First-principles data

[LDA] monoclinic SnCuAg₂ (space group Pm): density of states within about 0.2 eV of the Fermi level = 0.267 states/eV per atom
[PBE] hexagonal diamond Si (space group P63/mmc): elastic Debye temperature = 626.7 K [experimental value: Si (Fd-3m): Debye temperature 640 K (bulk value)]